DFT results

formula & case & theory & remark & result \\
\hline
AlN & Hf–Ti defect pair (Hf(Al)–Ti(Al)), charge +1, spin 1/2, about Cs symmetry, nucleus: N with 2 Al at 1.88 Å, 1 Hf at 2.01 Å and 1 Ti at 2.08 Å, 2.08 Å from the atom with the most spin & r2SCAN on HSE06 geometries & in a test radical the isotropic part was over 25% off the all-electron value & isotropic ¹⁴N hfcc -1.94 MHz; ¹⁴N anisotropic hyperfine constant b (A∥ = a + 2b) 1.64 MHz \\
GaN & Al–F defect pair (Al(Ga)–F(N)), charge +1, spin 1/2, about Cs symmetry, nucleus: N with 4 Ga at 1.94 Å, 1.94 Å from the atom with the most spin & PBEsol on HSE06 geometries & this charge is never the stable one & isotropic ¹⁴N hfcc 27.8 MHz; ¹⁴N anisotropic hyperfine constant b (A∥ = a + 2b) 3.17 MHz; e²Qq/h (¹⁴N) -0.17 MHz; ∫(ρ↑ − ρ↓) dV over the atom's Voronoi cell 0.072 electrons \\